Computed values

GaEt3 adsorbed on amorphous Al2O3 with 7.2 OH per nm², coverage 0.90 per nm², intact
functional: r2SCAN+rVV10
remark: not checked against measurements; one small patch, and a learned potential made the glass; the surface is metastable, as it has a lower form
adsorption energy (negative if bound): -1.48 eV